| formula | functional | perpendicular height of iridium measured from the outermost atoms of the clean surface [Å] | deviation of the iridium atom from the regular lattice position [Å] | shortest Ir–Si distance [Å] | net Bader charge of Ir [e] | largest host-lattice atomic displacement u_max [Å] |
|---|---|---|---|---|---|---|
| Ir in place of one Nb atom 4.1 Å below the Si-terminated NbSi2(10-12) surface | rev-vdW-DF2 | -4.20 | 0.09 | 2.59 | -1.11 | 0.15 |